Calculated properties

bare GaN(10-10), C atom (bonded to 3 H and O) of intact adsorbed MeOH, coverage 1.01 per nm²; PBEsol ΔSCF on r2SCAN+rVV10 geometries (remark: its lab check passed, but had no case like this; at best metastable, as a reacted form is lower); C 1s core-level binding energy (CLBE, from the surface's pre-adsorption vacuum level, aligned to one measured peak) 292.00 eV
SiO2 on Si0.5Ge0.5(001) strained to Si, Si dangling bond (backed by two Si and one Ge, a centre of the Pb family) near the interface, 0.9 Å into the Si0.5Ge0.5 from interface 1, total charge 0, reaction: Si-H → bare Si + H in a nearby bond; DFT-r2SCAN (remark: one path at one site in one model; more than one step, with one saddle converged; the same calculation in HSE06 missed its lab check); activation barrier in the forward direction 2.48 eV
an extra Hf atom in amorphous Ru50Ti50, relaxed from the largest voids, mean over sites; DFT-r2SCAN (remark: not checked against measurements; a learned potential made the glass); incorporation energy with respect to bulk Hf -0.35 eV; solution energy at the easiest hop's saddle against bulk Hf 0.95 eV
Ru (P6₃/mmc), cleavage along a (0001) plane doped with Fe at Ru sites, iron sheet concentration 3.95/nm², equivalent to 1 in every 4 primitive planar cells, neutral supercell, split at an interlayer distance of 2.13 Å; r2SCAN+rVV10 on r2SCAN geometries (remark: not checked against measurements); Griffith work of fracture after relaxation (both fracture surfaces together) 6.22 J m⁻²
H at an interstitial site in amorphous In-Ga oxide (In:Ga = 1:5 at. ratio), sample #3 (180 atoms), Fermi level at the CBM, relative to ½H₂; DFT-r2SCAN (remark: a learned potential made the glass; the activation energy is too high, to judge by measurements); E_f + Em (lowest formation energy, long-range migration barrier), q = +1 0.36 eV
SiH₃Cl adsorbed on an IrSi(011) slab (axes b < a < c), Si-terminated and precovered with 19.1 Ir per nm², slab area 1.57 × 10⁻¹⁴ cm² per cell; rev-vdW-DF2 (remark: this method missed its lab check on clean surfaces; it may split as it lands); surface binding energy of the adsorbate, Eb (negative if bound) -0.65 eV
zinc-blende GaAs (F-43m), O on As's site, charge +1, C3v symmetry; PBEsol at r2SCAN's lattice; O–Ga separation averaged over 3 neighbours of the defect's oxygen atom (64-site supercell, single-k-point sampling) 2.018 Å
Si adatom on Ni/Si-terminated δ-Ni2Si(101), lowest-energy termination, no surface reconstruction; RPBE (remark: not checked against measurements); effective formation energy at 300 °C relative to the stoichiometric bulk crystal 0.31 eV
clean TiN(100) surface, N atom (in C3H10NSi; bonded to H and Si, and to Ti of the surface) of the adsorbed product of the step SiMe3(NHSiMe3) → SiMe3* + NHSiMe3*, surface coverage 0.86 nm⁻²; r2SCAN+rVV10 (remark: the program warned about the relaxation's electronic state; the product may have lower forms); interatomic distance between bonded N and H atoms 1.02 Å; interatomic distance between bonded N and Si atoms 1.71 Å; adsorbate–surface N–Ti bond length 1.98 Å; height above the topmost non-hydrogen atom of the adsorbate-free surface 2.1 Å
Pd₂Si (P6̄2m), bound Cl–vacancy pair, with the vacancy on the Pd site,, lowest inequivalent Pd site, Cl nearest neighbours: 6 Pd, 5 Si, host Si off lattice sites, including creation of the vacancy, Cl from Cl₂(g), removed Pd relative to pure Pd; r2SCAN+rVV10 on rescaled r2SCAN geometries (remark: not checked against measurements); heat of solution without zero-point correction 2.37 eV; solution energy with zero-point vibrational energy (ZPVE) evaluated at the r2SCAN level 2.38 eV
β-Si3N4(0001) with 6.0 OH and 6.0 NH per nm², etch step (*N)2Si(OH)2 + H2O(g) + H2O(g) → (*N)Si(OH)3 + *NH + H2O(g) (H2O breaking the Si-N back bond, with a second H2O as the proton's relay; once the site has reacted with 1 H2O; the site also has a dative bond to *NH2), 1.50 nm² cell; HSE06-D3(BJ)//r2SCAN+rVV10 (remark: r2SCAN+rVV10 missed its lab check on barriers; a better way to the gas may need less; a higher saddle may lie on the way; includes the relief of any strain from the step before; the saddle covers only part of the step; the surface is metastable, as it has a lower form); effective activation energy Ea,eff (largest rise from any state to any subsequent state, desorption included) 1.45 eV
Al(CH3)Cp adsorbed on Al-terminated Ni2Al3(10-11); rev-vdW-DF2; adsorption-induced work function change at a coverage of one adsorbate per 1.21 nm² -0.15 eV; harmonic ν_max of the adsorbate 3070 cm⁻¹
sinoite (Si₂N₂O), Co substitutional on Si, total magnetization (μB): 6 for q = +1, 5 for q = 0; DFT-HSE06 (remark: such energies were too low in their lab check); vertical emission energy for radiative electron capture at charge state +1 5.68 eV; Franck-Condon photoionization energy for hole release from charge +1 0.92 eV
amorphous In-Ga-Zn-O (In:Ga:Zn = 2:3:1), Zn atom (bonded to 4 O; 2.13 Å from the defect) at an O vacancy holding one H (charge +1; as H on metal; the missing O was bonded to 1 In, 2 Ga and 1 Zn; nearest metals Ga at 2.0 Å, Zn at 2.1 Å, In at 2.3 Å, Ga at 2.4 Å and Ga at 3.4 Å); HSE06 on r2SCAN geometries (remark: such values missed their lab check; a learned potential made the glass; includes a lasting rearrangement of the glass); ⁶⁷Zn quadrupolar coupling constant C_Q 21.8 MHz
a shorted capacitor of wurtzite Al0.67Sc0.33N (0001) on Mo(110) and under Al(111), 8 cation planes thick, ordered alloy with zigzag chains of the rarer cation, bcc Mo and fcc Al strained to fit the film, abrupt single-domain model, at the top electrode; RPBE on r2SCAN+rVV10 geometries (remark: the same calculation in r2SCAN+rVV10 missed its lab check; an electrode reconstructed; includes any change in the interface's bonding); electron barrier with polarization pointing away from the electrode minus that with it pointing toward the electrode -0.06 eV
α-cristobalite SiO2(101) with 4.9 single silanols per nm², band of the Hf-O stretch of O bonded to Hf and La (mixed with the motion of the slab's own bonds; one mode per cell) at the reacting site after the step La-O-H* + Hf(NMe2)4 → La-O-Hf(NMe2)3* + HNMe2 (earlier: LaCp3 binds at O-H and loses Cp as CpH, then H2O replaces the grafted group's Cp with OH, releasing CpH (twice)), 1.6 nm² cell; rev-vdW-DF2 (remark: not checked against measurements; other bonds also changed, which the equation doesn't show; the product may have lower forms; less sure, as it couples to atoms that were held); integrated IR absorption intensity per cell, polarised along the surface normal 140 km/mol
zincite (ZnO), N substitutional on O, charge state +1, 2 unpaired electrons, free-carrier scattering neglected, defect concentration 1 × 10²⁰ cm⁻³, directionally averaged; PBEsol (partly with r2SCAN force constants) + T-matrix and Boltzmann transport (remark: the same calculation in r2SCAN missed its lab check on dopants that give free carriers; the defect's scattering is probably a little low; leaves out scattering by the defect's spin or reorientation; from a small supercell, whose images affect the defect strongly; sensitive to a small gap between the defect's levels); κL (300 K, defect IFC perturbation only) 34.6 W/mK
wurtzite Al₀.₆₇Sc₀.₃₃N(0001) film sandwiched between Ti-terminated TiN(111) electrodes under short-circuit conditions, 8 cation planes thick, ordered alloy with zigzag chains of the rarer cation, rock-salt TiN strained to fit the film, abrupt single-domain model, with Sc in place of all the outermost cations at its top interface, polarized away from the top interface, planes counted from the interface that the polarization points away from; r2SCAN+rVV10 (remark: not checked against measurements; the electrode is strained by up to 5.6%); plane-resolved DOS at E = EF in cation plane no. 1 0.25 per eV per cation; plane-resolved DOS at E = EF in cation plane no. 2 0.067 per eV per cation; plane-resolved DOS at E = EF in cation plane no. 3 0.010 per eV per cation; plane-resolved DOS at E = EF in cation plane no. 4 0.0019 per eV per cation; plane-resolved DOS at E = EF in cation plane no. 5 0.00039 per eV per cation; plane-resolved DOS at E = EF in cation plane no. 6 0.0010 per eV per cation
germanium (100) surface in the 2×1 reconstruction with one bromine atom at each end of every dimer, etch step (*Ge)2(*GeBr)GeBr + MeOH(g) → (*Ge)2(*GeBr)Ge(OCH3) + HBr(g) (MeOH replacing Br), simulation box with 1.28 nm² in-plane area; r2SCAN+rVV10; post-reaction outward dipole of the simulation cell minus that of the pre-reaction surface (any gas-phase product excluded) 0.13 e Å
Co substitution for Si at the (113) TB of C54 TiSi₂, area per solute 0.72 nm², axis convention a < b < c; DFT-PBEsol (remark: not checked against measurements; the fracture surfaces are metastable; a lower, rearranged form isn't counted; may depend strongly on the coverage); Rice-Wang change in work of separation per solute atom, solute left in its as-cleaved position (negative if embrittling) 1.04 eV
C (Fd3̄m), Co substituting for C at the Lomer dislocation, Burgers vector 1/2⟨110⟩, line along ⟨110⟩, glide plane (001), core structure: 5/7 ring, one defect per 10.1 Å of line; HSE06 on r2SCAN geometries (remark: the same calculation in r2SCAN missed its lab check in Si; the crystal between the cell's cores is strongly sheared); dislocation binding energy for a Fermi level 0.03 eV above the valence band maximum, positive if attractive 3.41 eV; dislocation binding energy for a Fermi level 4.49 eV above the valence band maximum, positive if attractive 6.36 eV
polar orthorhombic (Pca21) ZrO₂ with Sc on 12.5% of the cation sites and compensating vacancies on 3.12% of the O sites, (001) film, -2% biaxial strain, one Zr₂₈Sc₄O₆₂ SQS; r2SCAN+rVV10 (remark: not checked against measurements; the polar phase is strongly distorted); orientationally averaged ε∞ 4.96
clean AlN(101̄0) surface, surface Al atom (bonded to 4 N, and to Zr of the adsorbate; 1.0 Å below the adsorbate-free surface's top heavy atom) beside reacted ZrCp(NMe2)3 (split into C9H17N2Zr (on Al and N) and C2H6N (on Al)), surface coverage 0.59 nm⁻²; r2SCAN on r2SCAN+rVV10 geometries (remark: other products may be lower); Bader atomic charge q(Al) in the electronic ground state 2.38 e; final-state Bader charge of Al, including the core-hole charge 2.64 e
7-cation-layer free-standing (100) slab of NaCl-type MgO (Fm-3m), p(3×3), clean surfaces, 1 Ba on Mg sites per 79 Å², dopants one cation layer below the surface; r2SCAN+rVV10 (remark: not checked against measurements; the k-mesh can miss a band edge); ionisation energy at the face closer to the dopants 5.02 eV; IE (face away from the dopants) 5.19 eV; EEA at the dopant-side face 1.37 eV; electron affinity (EA) at the face farther from the dopants 1.54 eV; calculated energy gap (counting any surface states) 3.65 eV